Simulation summary

HSE06 hybrid DFT predicts that Pt10RhIr (No. 12) has a volume of 15 Å³/atom. r2SCAN meta-GGA gives NiPd3Mn4 (No. 123) (remark: without LO-TO splitting) a highest zone-center phonon of 250 cm-1. r2SCAN meta-GGA gives Co2ScSi2 (No. 139) a density of 5.431 g/cm³, a mean distance to the nearest neighbour of 2.358 Å, a lattice constant a of 3.747 Å, a lattice constant c of 9.538 Å and a mean distance from the Co site to its 4 nearest neighbours of 2.222 Å. PET-OMAD-S (machine-learned potential) predicts that BSi2As (No. 122) (external pressure of 4.5 GPa) (remark: without LO-TO splitting) has a highest zone-center phonon of 793 cm-1. HISS predicts that WNbFe (Imma) (remark: without LO-TO splitting) has a highest zone-center phonon of 401 cm-1. DFT-LDA gives TiPbAg2S2Se2 (No. 5) a formation energy of -0.6 eV/atom. GW (G₀W₀@HSE06) predicts that SnRb2BrI3 (No. 71) (using the Cs2SnBrI3 cell parameters) has a calculated band gap of 2.2 eV. DFT (PBEsol) gives ordered CoPt4Zn0.5Cd0.5 (No. 139) (external pressure of 15 GPa) (remark: without LO-TO splitting) a highest zone-center phonon of 281 cm-1. PBEsol on HSE06 bands+SOC predicts that AlB3N4 (No. 115) has an electron mobility at 300 K (mean over directions) of 401.9 cm²/(V s), an electron mobility at 300 K (in the basal plane) of 318.1 cm²/(V s), an electron mobility at 300 K (along c) of 569.4 cm²/(V s), an electron mobility at 300 K (in the strained plane, on average) of 318.1 cm²/(V s), an electron mobility at 300 K (normal to the strained plane) of 569.4 cm²/(V s) and a hole mobility at 300 K (mean over directions) of 58.94 cm²/(V s). r²SCAN+rVV10 gives LaLuS2 (P4/mmm) a volume of 22 Å³/atom. DFT (PBEsol) gives SnHgK2SSe3 (No. 8) an electron effective mass of 0.18 m_e. r2SCAN meta-GGA gives RuAsO4 (I41md) (remark: without LO-TO splitting) a highest zone-center phonon of 804 cm-1. HISS gives RbIBr2 (No. 166) a calculated band gap of 3.2 eV. r²SCAN+D3(BJ)-ATM predicts that Rb2TeBr5Cl (I4) (remark: doubtful: it includes the strain energy of another functional's geometry) has a formation energy of -1.4 eV/atom. DFT (PBEsol) gives AlAu2Ti (No. 194) a lowest optical phonon at the zone centre (negative if imaginary) of 49.68 cm⁻¹. r2SCAN meta-GGA gives CuNO3 (No. 167) a formation energy of -0.3 eV/atom.